Calculations on monoclinic Na<sub>2</sub>MnGeO<sub>4</sub> [Pc] with r²SCAN+U yield a magnetic moment of 0.00 μB per atom.
With r²SCAN+rVV10, we obtain for LaMgPdSi2 [I-4m2] a magnetic moment of 0.00 μB per atom.
With r²SCAN, we obtain for Na6TlSr18Ru5O36 [P-3] (remark: the magnetic order is undecided) a magnetic moment of 0.07 μB per atom.
Calculations on rhombohedral Sr<sub>3</sub>Lu<sub>4</sub>O<sub>9</sub> [R-3] with r²SCAN+rVV10 yield a magnetic moment of 0.00 μB per atom.
Calculations on Ga2V4O9 [P-3c1] with r²SCAN yield a magnetic moment of 0.00 μB per atom.
With r²SCAN, we obtain for orthorhombic SrCu<sub>3</sub>Ga<sub>2</sub> [Cmcm] a magnetic moment of 0.00 μB per atom.
Calculations on CuAl5 [P4/mmm] with r²SCAN+rVV10 yield a magnetic moment of 0.00 μB per atom.
With r²SCAN+rVV10, we obtain for cubic Sc<sub>2</sub>OsZn [Fm-3m] a magnetic moment of 0.00 μB per atom.
With r²SCAN, we obtain for TiMo3B4 [Amm2] a magnetic moment of 0.00 μB per atom.
Calculations on triclinic LiAg<sub>7</sub>Cd<sub>4</sub>Ge<sub>4</sub>S<sub>16</sub> [P1] with r²SCANh yield a magnetic moment of 0.00 μB per atom.
With r²SCAN, we obtain for cubic CuBe<sub>4</sub>Al [F-43m] a magnetic moment of 0.00 μB per atom.
Calculations on tetragonal Mg<sub>4</sub>In [I4/m] with r²SCAN yield a magnetic moment of 0.00 μB per atom.
Calculations on tetragonal Pr<sub>4</sub>Te<sub>3</sub>I [I4/mmm] with r²SCAN (remark: 4f moments left out) yield a magnetic moment of 0.00 μB per atom.
With r²SCAN+rVV10, we obtain for rhombohedral Ba<sub>3</sub>SeO<sub>6</sub> [R-3] a magnetic moment of 0.00 μB per atom.
With r²SCAN, we obtain for orthorhombic KCdAsO<sub>4</sub> [Pnma] a magnetic moment of 0.00 μB per atom.
With r²SCAN, we obtain for tetragonal ZnNi<sub>2</sub>O<sub>4</sub> [I4<sub>1</sub>/a] a magnetic moment of 0.29 μB per atom.
Calculations on MgV2O4 [I41/amd] with r²SCAN yield a magnetic moment of 0.00 μB per atom.
With r²SCANh, we obtain for tetragonal Mg<sub>8</sub>Cd<sub>4</sub>Zn<sub>3</sub>BeS<sub>16</sub> [I-4m2] a magnetic moment of 0.00 μB per atom.
Calculations on monoclinic Ag<sub>2</sub>HgSiTe<sub>2</sub>S<sub>2</sub> [C2] with r²SCAN+rVV10 yield a magnetic moment of 0.00 μB per atom.
With r²SCAN+rVV10, we obtain for LuNi2Ge2 [I4/mmm] a magnetic moment of 0.00 μB per atom.
Calculations on orthorhombic CaBiCrO<sub>5</sub> [Pbca] with r²SCAN (remark: the magnetic order is undecided) yield a magnetic moment of 0.12 μB per atom.
With r²SCAN, we obtain for tetragonal Al<sub>2</sub>IrO<sub>6</sub> [P4<sub>2</sub>/mnm] a magnetic moment of 0.00 μB per atom.
Calculations on perovskite CdVO<sub>3</sub> with r²SCAN (remark: the magnetic order is undecided) yield a magnetic moment of 0.20 μB per atom.
Calculations on orthorhombic BiScS<sub>3</sub> [Pnma] with r²SCAN+rVV10 yield a magnetic moment of 0.00 μB per atom.
With HSE06, we obtain for delafossite LuAgO<sub>2</sub> a magnetic moment of 0.00 μB per atom.
With r²SCAN+U+rVV10, we obtain for Na2LiNi3O6 [P-1] a magnetic moment of 0.00 μB per atom.
With r²SCAN+rVV10, we obtain for orthorhombic Sr<sub>2</sub>PtGe [Cmcm] a magnetic moment of 0.00 μB per atom.
Calculations on tetragonal Ti<sub>2</sub>NiSi<sub>2</sub> [P4/mbm] with r²SCAN yield a magnetic moment of 0.00 μB per atom.
Calculations on tetragonal Na<sub>3</sub>Mg<sub>2</sub>F<sub>7</sub> [I4/mmm] with r²SCAN+rVV10 yield a magnetic moment of 0.00 μB per atom.
With r²SCAN, we obtain for LaGeSb [Cmcm] a magnetic moment of 0.00 μB per atom.
With r²SCAN+rVV10, we obtain for antifluorite K<sub>2</sub>O a magnetic moment of 0.00 μB per atom.
With r²SCAN+U, we obtain for betaII-Li<sub>2</sub>MnSiO<sub>4</sub> a magnetic moment of 0.00 μB per atom.